When P diffusion along the Σ5 (001) twist grain boundary in fcc Ir is calculated with RPBE (remark: the same calculation in r2SCAN missed its lab check), the segregation energy from its most stable site in bulk Ir (negative if bound) is -1.45 eV.